SnP (tin monophosphide) (P-3m1, no. 164); PBEsol+D3(BJ); calculated bandgap energy: 0.0 eV
Nb3NiO8 (Cm, no. 8); r2SCAN+rVV10; mean atomic volume: 13 Å³ per atom
CePtIn2 (Cmcm, no. 63); MS0; magnetization M: 0.3 μB/atom
CaSnTe2 (P4/mmm, no. 123); LDA; heat of formation: -1.0 eV/atom
AlIn5Sb6 (P31m, no. 157); PBEsol; calculated bandgap energy: 0.0 eV
C2H6ISb (Pbca, no. 61); HSE06+D3; calculated smallest valence-to-conduction band gap at the same k-point: 3.448 eV
Cd5SSeTe3 (R3m, no. 160); HSE06; calculated bandgap energy: 1.0 eV
CoGaAl (P4_2/mmc, no. 131); PBEsol; density of states within about 0.2 eV of the Fermi energy: 0.508 states/eV per atom; VRH shear modulus G: 77.22 GPa; polycrystalline Young's modulus (Hill): 194.9 GPa; C11: 272.2 GPa; C12: 33.72 GPa; C13: 73.89 GPa